## hydroxylated monoclinic HfO2(-111), with 2.3 terminal OH and 2.3 bridging OH per nm², reaction O-H* + HfI4 → O-HfI3* + HI (first ligand exchange), 1.31 nm² cell
rev-vdW-DF2//r2SCAN+rVV10 results
remark: r2SCAN+rVV10 missed its lab check on barriers; a higher saddle may lie on the way; a lower path may exist; other bonds change too; the path ends above the lowest product, and the step's own rise may be far lower
effective energy barrier including the desorption step (largest climb from any state to any later state): 1.08 eV

## outward S diffusion at Ru(10-11), 1.5 S nm⁻², emergence from the most stable subsurface site (2.15–4.3 Å deep) to the most stable surface site
RPBE on rescaled rev-vdW-DF2 geometries results
remark: not checked against measurements; a host atom moved far off its site; the saddle leads to a state with a displaced host atom
zero-point-exclusive overall barrier height: 0.30 eV